Calculated properties

Calculations on a dilute Mn solute in ScSbSe [P4/nmm] with r2SCAN (remark: it replaces Sc; with a chemical potential of -2.24 eV for the replaced atom) yield a heat of solution with respect to the pure elemental solute of -0.10 eV.
With r²SCAN+rVV10, we obtain for dilute-limit Si incorporation in orthorhombic PdSe2 (remark: it replaces Se; with a chemical potential of -0.19 eV for the replaced atom) a heat of solution with respect to the pure elemental solute of 0.24 eV.
With r2SCAN, we obtain for dilute-limit Cu incorporation in cubic Ti7VN8 [Fm-3m, #225] (remark: it replaces Ti; with a chemical potential of -2.86 eV for the replaced atom) a heat of solution with respect to the pure elemental solute of 1.51 eV.
Calculations on dilute-limit Al incorporation in laitakarite (Bi4Se3) with r²SCAN+rVV10 (remark: it replaces Bi; with a chemical potential of 0.0 eV for the replaced atom) yield a heat of solution with respect to the pure elemental solute of -0.55 eV.
With r2SCAN, we obtain for dilute B_Si in Mn5Si3-type Nb5Si3 (remark: with a chemical potential of -1.37 eV for the replaced atom) a heat of solution with respect to the pure elemental solute of -0.31 eV.
Calculations on dilute-limit Te incorporation in half-Heusler ZrNiBi with r2SCAN (remark: it replaces Bi; with a chemical potential of -0.38 eV for the replaced atom) yield a heat of solution with respect to the pure elemental solute of -0.81 eV.
Calculations on a dilute Co solute in Ru3IrO8 [Immm] with r2SCAN (remark: it replaces Ru; with a chemical potential of -1.38 eV for the replaced atom) yield a heat of solution with respect to the pure elemental solute of -1.28 eV.
With r2SCAN, we obtain for a dilute Cu solute in La3V2N6 [I4/mmm] (remark: it replaces V; with a chemical potential of -2.29 eV for the replaced atom) a heat of solution with respect to the pure elemental solute of 1.58 eV.